InLaPt₂ (R3̄m, No. 166); r²SCAN; bare intraband plasma frequency ħω_p: 5.35 eV; lowest bare plasma energy over all polarisations: 3.95 eV; lowest-energy plasmon: 11.66 eV; LSPR quality factor −ε′/ε″ (λ = 633 nm): 0.23; fraction of incident sunlight absorbed by an opaque specimen: 40 %; visible light transmission (VLT) through a 10 nm film: 36 %
La₂Pd₆Sb₃ (P6̄2m, No. 189); r²SCAN; bare intraband plasma frequency ħω_p: 2.55 eV; lowest-energy plasmon: 12.24 eV; LSPR quality factor −ε′/ε″ (λ = 633 nm): 0.05; fraction of incident sunlight absorbed by an opaque specimen: 45 %; visible light transmission (VLT) through a 10 nm film: 28 %; spectral width of the hyperbolic regime: 0.00 eV
CrRh₂Ru (I4/mmm, No. 139); r²SCAN; bare intraband plasma frequency ħω_p: 5.38 eV; lowest bare plasma energy over all polarisations: 4.12 eV; lowest-energy plasmon: 9.41 eV; LSPR quality factor −ε′/ε″ (λ = 633 nm): 0.48; fraction of incident sunlight absorbed by an opaque specimen: 27 %; visible light transmission (VLT) through a 10 nm film: 9 %
Au₄BiGa₃La₂ (P4̄m2, No. 115); r²SCAN; bare intraband plasma frequency ħω_p: 4.38 eV; lowest bare plasma energy over all polarisations: 3.49 eV; lowest-energy plasmon: 12.03 eV; LSPR quality factor −ε′/ε″ (λ = 633 nm): 0.20; fraction of incident sunlight absorbed by an opaque specimen: 38 %; visible light transmission (VLT) through a 10 nm film: 26 %
Pd4AuSn (C2/m); r²SCAN; bare intraband plasma frequency ħω_p: 5.84 eV; lowest bare plasma energy over all polarisations: 5.10 eV; LSPR quality factor −ε′/ε″ (λ = 633 nm): 0.55; fraction of incident sunlight absorbed by an opaque specimen: 34 %; visible light transmission (VLT) through a 10 nm film: 30 %; spectral width of the hyperbolic regime: 0.00 eV
Ni9RuGa2 (P4/mmm); r²SCAN; bare intraband plasma frequency ħω_p: 4.48 eV; lowest bare plasma energy over all polarisations: 4.26 eV; lowest-energy plasmon: 12.94 eV; LSPR quality factor −ε′/ε″ (λ = 633 nm): 0.53; fraction of incident sunlight absorbed by an opaque specimen: 32 %; visible light transmission (VLT) through a 10 nm film: 18 %
Al₅Se₈ (F4̄3m, No. 216); r²SCAN; bare intraband plasma frequency ħω_p: 2.00 eV; lowest-energy plasmon: 18.73 eV; fraction of incident sunlight absorbed by an opaque specimen: 78 %; visible light transmission (VLT) through a 10 nm film: 91 %; mean imaginary dielectric constant ε₂ due to interband transitions at wavelengths of 800 to 2500 nm: 3.9
Mg₂Pd₉Ta (P4/mmm, No. 123); r²SCAN; bare intraband plasma frequency ħω_p: 4.04 eV; lowest bare plasma energy over all polarisations: 3.10 eV; LSPR quality factor −ε′/ε″ (λ = 633 nm): 0.04; fraction of incident sunlight absorbed by an opaque specimen: 40 %; visible light transmission (VLT) through a 10 nm film: 14 %; spectral width of the hyperbolic regime: 0.00 eV